DFT results

La<sub>4</sub>Ni<sub>2</sub>Zn<sub>3</sub>(100) surface (P2/m), half a plane of Zn termination above La by r2SCAN -> surface energy 0.86 J/m2
Zn4Ta2O9 (P-3c1), (10-11) surface, ending in O (out of 3 O) over Zn (out of Zn2Ta), O, 2 O, ZnTa (out of Zn2Ta), 2 O (out of 3 O) and Zn2Ta by r2SCAN -> surface energy 0.97 J/m2
V<sub>2</sub>Te<sub>2</sub>O<sub>9</sub>(010) surface (Fdd2), O termination above O and V by r2SCAN -> surface energy 0.43 J/m2
SrAg<sub>2</sub>TiS<sub>4</sub>(010) surface (I222), 2 S termination above SrAg<sub>2</sub>Ti by r2SCAN -> surface energy 0.24 J/m2
CsScCl<sub>3</sub>(21-30) surface (P6<sub>3</sub>/mmc), half a plane of Cl termination above Cl (out of CsCl), Cs (out of CsCl), half a plane of Cl and 2 Sc by r2SCAN+rVV10 -> surface energy 0.25 J/m2
lanthanum(III) fluoride (LaF<sub>3</sub>) (P-3c1), (10-10) facet, F termination above LaF, F and F by r2SCAN -> surface energy 0.79 J/m2
K2VO2F3 (Pnma), (101) surface, ending in 2 O over K by r2SCAN -> surface energy 0.27 J/m2
MnCoGa2 (P4/mmm), (001) surface, ending in half a plane of Mn over Ga by r2SCAN -> surface energy 1.60 J/m2
Ba<sub>3</sub>Ga<sub>4</sub>O<sub>9</sub>(001) surface (P-1), Ga termination above 3 O, Ba and BaGaO by r2SCAN -> surface energy 0.81 J/m2
gamma-elemental iron(100) surface, Fe termination above Fe by r2SCAN -> surface energy 2.35 J/m2 [expt.: Fe (γ, Fm-3m): mean surface energy = 2.1 J/m² (polycrystal)]
GeTaS3 (Pnma), (100) surface, ending in Ge over S by r2SCAN+rVV10 -> surface energy 0.16 J/m2
palladium(II) selenate (PdSeO<sub>4</sub>) (C2/c), (110) facet, half a plane of Pd termination above 2 O by r2SCAN -> surface energy 0.39 J/m2
Bi<sub>3</sub>PS<sub>3</sub>(001) surface (P2<sub>1</sub>/m), Bi termination above 2 S by r2SCAN+rVV10 -> surface energy 0.29 J/m2
SrPd2GaAl (P4/nmm), (101) surface, ending in half a plane of Sr over PdGa by r2SCAN -> surface energy 1.08 J/m2
L12 Ni<sub>3</sub>Pt(110) surface, half a plane of Ni termination above NiPt by r2SCAN -> surface energy 2.26 J/m2
Sr2Cu2ZrSe5 (C2/m), (10-1) surface, ending in Cu over Se by r2SCAN -> surface energy 0.27 J/m2